DFT (LDA) run on hexagonal Zn₇Al (P6̄m2), neutral vacancy on the zinc sublattice (site 2 of 3), 48-site supercell, μ_Zn at the Zn-rich limit (remark: doubtful: it includes the strain energy of another functional's geometry) finished: formation enthalpy = 0.42 eV
DFT (LDA) run on trigonal InAl₃P₂As₂ (P3m1), neutral vacancy on the arsenic sublattice (next to 4 Al), 32-atom cell, μ_i = μ_i(pure element) (remark: doubtful: it includes the strain energy of another functional's geometry) finished: formation enthalpy = 4.05 eV
r2SCAN+rVV10 run on rhombohedral Mg₂FeCo₃ (R3̄m), neutral cobalt-on-iron antisite, 24-atom cell, μ_i = μ_i(pure element) finished: formation enthalpy = -0.14 eV
r2SCAN+D3(BJ) run on YLF (LiYF₄), neutral lithium-on-yttrium antisite, 24-atom cell, μ_i = μ_i(pure element) (remark: doubtful: the cell, or its vacuum, may be too small for this result) finished: formation enthalpy = 13.91 eV
DFT-r2SCAN run on rhombohedral Y₈As₃PS₄ (R3̄m), neutral vacancy on the sulfur sublattice (site 2 of 2), 32-atom cell, μ_i = μ_i(pure element) finished: formation enthalpy = 4.85 eV
r2SCAN+rVV10 run on Ga7P4Sb3 (Cm), neutral Sb vacancy (site 2 of 3), 42-atom cell, from the pure elements (remark: doubtful: it includes the strain energy of another functional's geometry) finished: formation enthalpy = 2.59 eV
r2SCAN-L run on tetragonal SrMg₂PtGe (I4mm), neutral platinum interstitial, 25-atom cell, μ_i = μ_i(pure element) (remark: doubtful: it includes the strain energy of another functional's geometry) finished: formation enthalpy = 0.23 eV
PET-OMat-S (machine-learned potential) run on tetragonal CaCuAs (I4₁md), neutral copper-on-arsenic antisite, 30-atom cell, μ_i = μ_i(pure element) finished: formation enthalpy = 2.56 eV
PET-OMAD-S (machine-learned potential) run on rhombohedral Mg₂Au₄AgAl (R3̄m), neutral vacancy on the magnesium sublattice, 32-atom cell, μ_i = μ_i(pure element) finished: formation enthalpy = 1.60 eV
DFT-HSE06 run on rhombohedral Mg₂CdHg₄Te₇ (R3m), neutral vacancy on the tellurium sublattice (site 3 of 7), 42-atom cell, μ_i = μ_i(pure element) (remark: doubtful: it includes the strain energy of another functional's geometry) finished: formation enthalpy = 1.46 eV
DFT (LDA) run on rhombohedral YScAsSe (R3m), neutral vacancy on the scandium sublattice, 28-atom cell, μ_i = μ_i(pure element) (remark: doubtful: it includes the strain energy of another functional's geometry) finished: formation enthalpy = 3.42 eV
r2SCAN+D3(BJ) run on tetragonal ScHfCu (I4mm), neutral vacancy on the copper sublattice, 27-atom cell, μ_i = μ_i(pure element) finished: formation enthalpy = 1.08 eV
DFT (LDA) run on Ti4VCrN6 (C2/m), neutral N vacancy (next to 1 Cr, 3 Ti and 2 V), 24-atom cell, from the pure elements (remark: doubtful: it includes the strain energy of another functional's geometry) finished: formation enthalpy = 2.98 eV
DFT-r2SCAN run on cubic TiMnCoGa (F4̄3m), neutral cobalt-on-titanium antisite, 32-atom cell, μ_i = μ_i(pure element) (remark: doubtful) finished: formation enthalpy = 0.60 eV
DFT-PBEsol run on La2Ta2O5Se2 (I4/mmm), neutral Ta vacancy, 33-atom cell, from the pure elements finished: formation enthalpy = 0.32 eV
DFT-r2SCAN run on tetragonal La₂AuAl₇ (P4mm), neutral vacancy on the gold sublattice, 40-atom cell, μ_i = μ_i(pure element) finished: formation enthalpy = 2.53 eV